* IrSeBr [Pmmn, #59], 2 GPa: HSE06+D3(BJ) calculated band gap 0.7 eV